Simulation summary

crystal  system  method  remark  increase in resistance-area product over the clean boundary [fΩ m²]  resistance–area product (RA) [fΩ m²]  ⟨R⟩, average electron reflection probability [%]  G/A (Landauer) [×10¹⁵ S/m²]
O segregated to the Σ3 (112)[1-10] coherent twin STGB in body-centred cubic Mo  interstitial, 1.37 solute atoms per nm²  r²SCAN + Landauer transport  this method missed its lab check on pure metals' clean boundaries; may not be converged  0.095  0.755  47.6  0.6294